ScBiV2O8 in I-4m2, tetragonal by HSE06 (remark: doubtful: it includes the strain energy of another functional's geometry) → mixing energy relative to BiVO4 and ScVO4 in the I41/amd structure 35.65 meV/atom